DFT results

MgGa2SiN4 [Pmn21] by DFT (r2SCAN) => DOS effective mass of electrons mde 0.27 m₀, hole DOS mass 1.25 m₀, minimum energy separation to the next conduction band for states near the CBM 1.98 eV, lightest principal electron mass 0.26 m₀, m*e along the heaviest axis 0.29 m₀, magnitude of the exchange splitting of the conduction band edge 0.00 eV
Zn2Sr2As3 [C2/m] by r²SCAN+rVV10 => DOS effective mass of electrons mde 0.52 m₀, hole DOS mass 1.11 m₀, minimum energy separation to the next conduction band for states near the CBM 0.25 eV, lightest principal electron mass 0.19 m₀, m*e along the heaviest axis 1.07 m₀, magnitude of the exchange splitting of the conduction band edge 0.00 eV
CdBa2Ge2O7 [P-421m] by r²SCAN+rVV10 => DOS effective mass of electrons mde 0.40 m₀, hole DOS mass 3.87 m₀, minimum energy separation to the next conduction band for states near the CBM 2.00 eV, lightest principal electron mass 0.38 m₀, m*e along the heaviest axis 0.45 m₀, magnitude of the exchange splitting of the conduction band edge 0.00 eV
Sc3BiS6 [C2/c] by r²SCAN+rVV10 => DOS effective mass of electrons mde 1.77 m₀, hole DOS mass 1.62 m₀, minimum energy separation to the next conduction band for states near the CBM 0.00 eV, lightest principal electron mass 0.68 m₀, m*e along the heaviest axis 1.64 m₀, magnitude of the exchange splitting of the conduction band edge 0.00 eV
CaGeSe2 [Pm] by r²SCAN+rVV10, without spin-orbit coupling, at 300 K => DOS effective mass of electrons mde 0.75 m₀, hole DOS mass 0.55 m₀
AlNdSrO4 [I4mm] by r²SCAN+rVV10 => DOS effective mass of electrons mde 0.55 m₀, hole DOS mass 3.38 m₀, minimum energy separation to the next conduction band for states near the CBM 1.74 eV, lightest principal electron mass 0.49 m₀, m*e along the heaviest axis 0.73 m₀, magnitude of the exchange splitting of the conduction band edge 0.00 eV
Zn2PN3 [Cmc21] by r²SCAN, without spin-orbit coupling, at 300 K => DOS effective mass of electrons mde 0.33 m₀, hole DOS mass 1.58 m₀
tetragonal barium metatitanate [P4mm] by r²SCAN+rVV10 => DOS effective mass of electrons mde 1.27 m₀, hole DOS mass 3.18 m₀, minimum energy separation to the next conduction band for states near the CBM 0.29 eV, lightest principal electron mass 0.48 m₀, m*e along the heaviest axis 11.43 m₀, magnitude of the exchange splitting of the conduction band edge 0.00 eV; vs observed: electron mass = 6.5 m_e (n-type)
Al2Zn3Se6 [R3] by a calculation of effective masses (r²SCAN on HSE06's structure, without spin-orbit coupling) => DOS effective mass of electrons mde 0.18 m₀, hole DOS mass 3.18 m₀, average hole effective mass 1.10 m₀, minimum energy separation to the next conduction band for states near the CBM 0.84 eV, lightest principal electron mass 0.17 m₀, m*e along the heaviest axis 0.19 m₀
2H-YCuO2 [P63/mmc] by DFT (r2SCAN) => DOS effective mass of electrons mde 1.85 m₀, hole DOS mass 12.77 m₀, minimum energy separation to the next conduction band for states near the CBM 0.48 eV, lightest principal electron mass 0.78 m₀, m*e along the heaviest axis 0.94 m₀, magnitude of the exchange splitting of the conduction band edge 0.00 eV
AlSmCaO4 [I4mm] by r²SCAN+rVV10 => DOS effective mass of electrons mde 0.56 m₀, hole DOS mass 3.24 m₀, minimum energy separation to the next conduction band for states near the CBM 1.83 eV, lightest principal electron mass 0.50 m₀, m*e along the heaviest axis 0.74 m₀, magnitude of the exchange splitting of the conduction band edge 0.00 eV
SnZn2S4 [I-42m] by a calculation of effective masses (r²SCAN on HSE06's structure, without spin-orbit coupling) => DOS effective mass of electrons mde 0.28 m₀, hole DOS mass 1.59 m₀, average hole effective mass 1.02 m₀, minimum energy separation to the next conduction band for states near the CBM 1.33 eV, lightest principal electron mass 0.28 m₀, m*e along the heaviest axis 0.32 m₀
ZnAl4As4Se [R3m] by r²SCAN+rVV10 => DOS effective mass of electrons mde 0.84 m₀, hole DOS mass 1.79 m₀, minimum energy separation to the next conduction band for states near the CBM 0.51 eV, lightest principal electron mass 0.32 m₀, m*e along the heaviest axis 0.48 m₀, magnitude of the exchange splitting of the conduction band edge 0.00 eV
LaGeS3 [P21/c] by r²SCAN+rVV10, without spin-orbit coupling, at 300 K => DOS effective mass of electrons mde 1.55 m₀, hole DOS mass 1.17 m₀
cubic perovskite strontium zirconium trioxide by r²SCAN+rVV10 => DOS effective mass of electrons mde 1.46 m₀, hole DOS mass 5.75 m₀, minimum energy separation to the next conduction band for states near the CBM 0.00 eV, lightest principal electron mass 0.54 m₀, m*e along the heaviest axis 0.54 m₀, magnitude of the exchange splitting of the conduction band edge 0.00 eV
Mg2GeSiN4 [Pc] by a calculation of effective masses (r²SCAN on HSE06's structure, without spin-orbit coupling) => DOS effective mass of electrons mde 0.31 m₀, hole DOS mass 2.27 m₀, average hole effective mass 2.02 m₀, minimum energy separation to the next conduction band for states near the CBM 1.80 eV, lightest principal electron mass 0.31 m₀, m*e along the heaviest axis 0.33 m₀
trigermanium tetranitride (Ge3N4) [P31c] by r²SCAN+rVV10, without spin-orbit coupling, at 300 K => DOS effective mass of electrons mde 0.26 m₀, hole DOS mass 5.97 m₀
AlZnBS4 [I-4] by DFT (r2SCAN) => DOS effective mass of electrons mde 0.52 m₀, hole DOS mass 3.80 m₀, minimum energy separation to the next conduction band for states near the CBM 0.30 eV, lightest principal electron mass 0.51 m₀, m*e along the heaviest axis 0.52 m₀, magnitude of the exchange splitting of the conduction band edge 0.00 eV
Mg3BN3 [P63/mmc] by DFT (r2SCAN) => DOS effective mass of electrons mde 0.36 m₀, hole DOS mass 6.71 m₀, minimum energy separation to the next conduction band for states near the CBM 0.33 eV, lightest principal electron mass 0.31 m₀, m*e along the heaviest axis 0.50 m₀, magnitude of the exchange splitting of the conduction band edge 0.00 eV
GaGeO3 [P-31m] by a calculation of effective masses (r²SCAN on HSE06's structure, without spin-orbit coupling) => DOS effective mass of electrons mde 0.30 m₀, hole DOS mass 1.93 m₀, average hole effective mass 0.95 m₀, minimum energy separation to the next conduction band for states near the CBM 3.18 eV, lightest principal electron mass 0.24 m₀, m*e along the heaviest axis 0.34 m₀
Ba3TiO5 [I4/mcm] by DFT (r2SCAN) => DOS effective mass of electrons mde 1.93 m₀, hole DOS mass 8.32 m₀, minimum energy separation to the next conduction band for states near the CBM 0.46 eV, lightest principal electron mass 1.15 m₀, m*e along the heaviest axis 1.82 m₀, magnitude of the exchange splitting of the conduction band edge 0.00 eV
WBiSbO6 [C2] by r²SCAN+rVV10 => DOS effective mass of electrons mde 2.88 m₀, hole DOS mass 4.14 m₀, minimum energy separation to the next conduction band for states near the CBM 0.94 eV, lightest principal electron mass 0.67 m₀, m*e along the heaviest axis 23.82 m₀, magnitude of the exchange splitting of the conduction band edge 0.00 eV
Ag5SiO4 [Pnnm] by r²SCAN, without spin-orbit coupling, at 300 K => DOS effective mass of electrons mde 1.16 m₀, hole DOS mass 1.73 m₀
barium zinc oxide (BaZnO2) [P3121] by DFT (r2SCAN) => DOS effective mass of electrons mde 0.40 m₀, hole DOS mass 4.79 m₀, minimum energy separation to the next conduction band for states near the CBM 1.45 eV, lightest principal electron mass 0.38 m₀, m*e along the heaviest axis 0.42 m₀, magnitude of the exchange splitting of the conduction band edge 0.00 eV
Cd4SeS3 [Pmn21] by r²SCAN+rVV10, without spin-orbit coupling, at 300 K => DOS effective mass of electrons mde 0.14 m₀, hole DOS mass 1.66 m₀
SrCeN2 [R-3m] by DFT (r2SCAN) => DOS effective mass of electrons mde 9.43 m₀, hole DOS mass 3.74 m₀, minimum energy separation to the next conduction band for states near the CBM 0.23 eV, lightest principal electron mass 4.71 m₀, m*e along the heaviest axis 11.8 m₀, magnitude of the exchange splitting of the conduction band edge 0.00 eV
SiTeS [P21/c] by r²SCAN+rVV10, without spin-orbit coupling, at 300 K => DOS effective mass of electrons mde 2.18 m₀, hole DOS mass 4.73 m₀
Li3Zn2SbO6 [C2/m] by DFT (r2SCAN) => DOS effective mass of electrons mde 0.43 m₀, hole DOS mass 4.77 m₀, minimum energy separation to the next conduction band for states near the CBM 3.23 eV, lightest principal electron mass 0.41 m₀, m*e along the heaviest axis 0.50 m₀, magnitude of the exchange splitting of the conduction band edge 0.00 eV
CsK2ScP2O8 [P-3m1] by r²SCAN+rVV10 => DOS effective mass of electrons mde 1.55 m₀, hole DOS mass 8.51 m₀, minimum energy separation to the next conduction band for states near the CBM 0.21 eV, lightest principal electron mass 1.21 m₀, m*e along the heaviest axis 3.76 m₀, magnitude of the exchange splitting of the conduction band edge 0.00 eV
GaLa2N3 [C2/c] by r²SCAN+rVV10 => DOS effective mass of electrons mde 1.85 m₀, hole DOS mass 1.85 m₀, minimum energy separation to the next conduction band for states near the CBM 0.00 eV, lightest principal electron mass 1.08 m₀, m*e along the heaviest axis 2.58 m₀, magnitude of the exchange splitting of the conduction band edge 0.00 eV
ScLiS2 [R-3m] by r²SCAN+rVV10 => DOS effective mass of electrons mde 1.57 m₀, hole DOS mass 2.10 m₀, minimum energy separation to the next conduction band for states near the CBM 1.95 eV, lightest principal electron mass 0.54 m₀, m*e along the heaviest axis 0.77 m₀, magnitude of the exchange splitting of the conduction band edge 0.00 eV
potassium trithiotellurite (K2TeS3) [P-3] by r²SCAN+rVV10, without spin-orbit coupling, at 300 K => DOS effective mass of electrons mde 6.32 m₀, hole DOS mass 1.89 m₀